| Compound | Space group | System | expt. | Theory | Remark | Result |
|---|---|---|---|---|---|---|
| hexagonal LiCo6Ge6 | P6/mmm | (20-21) surface plane | - | DFT-r2SCAN | - | E_surf 1.6 J m-2 |
| Li2PdGe | F-43m | - | - | DFT-PBEsol | - | density ρ 5.97 g/cm3; energy relative to competing phases -13 meV/atom; DOS(E_F) 0.34 per eV per atom |
| Ba2SrY2Cu2PtO10 | C2/m | - | - | Boltzmann equation in the hybrid HSE06 | without scattering by spins | lattice thermal conductivity anisotropy ratio κ_max/κ_min at 300 K (BTE, HSE06) 1.54; phonon thermal conductivity κ_ph in the direction where it is lowest, from the Boltzmann equation with HSE06 at 300 K 2.52 W/(m K); average lattice thermal conductivity at 300 K (HSE06) 3.39 W/(m K) |
| Pd3Pt2 | I4/mmm | - | - | DFT-r2SCAN | the magnetic order is undecided | max. atomic moment 0.37 μ_B; net magnetization 0.27 T; Fermi-level spin polarization magnitude 43 %; magnetic energy difference ΔE = E_other − E_FM (lowest-energy other order) 3 meV per magnetic atom |
| β-NaFeO2-type lithium gallium selenide | - | - | - | r²SCAN+rVV10 | - | shear modulus 19 GPa; modulus of elasticity in tension 50 GPa |
| ZnPbBiSb | R3m | - | - | r²SCAN+rVV10 | - | magnetic moment per atom 0.0 μB/atom |
| rhombohedral Ca3UO6 (tricalcium uranate) | R-3 | (12-32) surface plane | - | r²SCAN+rVV10 | - | E_surf 1.3 J m-2 |
| K2SiAs2 | Ibam | - | - | DFT-r2SCAN | - | density ρ 2.87 g/cm3; energy relative to competing phases -90 meV/atom; energy of cohesion 3.01 eV/atom |
| α-ScO(OH) | Pnma | temperature: 300, bands: hse06, doping: 19 | - | r²SCAN's bands fitted to HSE06's (with spin-orbit coupling) | - | E_g used (HSE06+SOC, < 0 for band overlap) 6.54 eV |
| trirutile Cr2WO6 | - | temperature: 900 | - | Boltzmann equation in r²SCAN+U | without scattering by spins | κ_l,avg (900 K, phonon BTE, r2SCAN+U) 7.47 W/(m K); lattice thermal conductivity along the least conductive direction at 900 K (BTE, r2SCAN+U) 7.26 W/(m K); ratio of maximum to minimum directional lattice thermal conductivity at 900 K from the Boltzmann transport equation with r2SCAN+U 1.09 |
| tetragonal La2O2Te (lanthanum oxytelluride) | I4/mmm | temperature: 300 | - | Boltzmann equation in the hybrid HSE06 | - | mean phonon thermal conductivity at 300 K from Boltzmann transport with the HSE06 hybrid functional 7.30 W/(m K); phonon thermal conductivity κ_ph in the direction where it is lowest, from the Boltzmann equation with HSE06 at 300 K 3.95 W/(m K); lattice thermal conductivity anisotropy ratio κ_max/κ_min at 300 K (BTE, HSE06) 2.28; phonon ⟨Γ/ω⟩ at 300 K (HSE06, BTE) 1.68 %; coherence fraction κ_C/κ_L at 300 K (HSE06, BTE) 1.57 % |
| scheelite-type lead tungstate | - | - | density 8.23 g/cm³ (scheelite, single crystal, X-ray density, X-ray diffraction) | r²SCAN+rVV10 | - | density ρ 8.52 g/cm3; energy relative to competing phases -74 meV/atom; energy of cohesion 5.92 eV/atom |
| triclinic La4MgTi3O12 | P-1 | - | - | DFT-r2SCAN | - | B_0 164 GPa |
| orthorhombic Tb2AlGe3 | Pnma | - | - | Meep, on r²SCAN | - | wire-grid polarisation extinction ratio for 193 nm light 15.7 dB; wire-grid transmittance T at λ = 193 nm 31 % |
| LaCoN3 | P21/c | temperature: 300 | - | DFT-HSE06 | without scattering by spins | HSE06 BTE lattice thermal conductivity κ_L in the best-conducting direction at 300 K 4.14 W/(m K); κ_L,avg (300 K, isotopically pure, BTE, HSE06) 2.83 W/(m K); BTE-calculated a-axis lattice thermal conductivity κ_L at T = 300 K at the HSE06 level 4.13 W/(m K); HSE06-BTE κ_l ∥ b at 300 K 2.18 W/(m K); c-axis κ_l at T = 300 K obtained by solving the BTE at the HSE06 level 2.22 W/(m K) |
| tetragonal Pt5TlP | P4/mmm | - | - | DFT-r2SCAN | - | density ρ 17.82 g/cm3; energy relative to competing phases -9 meV/atom; energy of cohesion 5.13 eV/atom; DOS(E_F) 0.19 per eV per atom |